r²SCAN run on MgCrAs (space group P4/nmm) finished: crystal density = 4.28 g/cm^3, formation energy ΔEcp relative to the most competing phases = 207 meV atom⁻¹, crystal binding energy relative to isolated atoms = 3.01 eV per atom, N(EF) = 0.01 per eV per atom
r²SCAN run on ScOsBe2B2 (space group Cmmm), no spin finished: G = 90 GPa, E = 231 GPa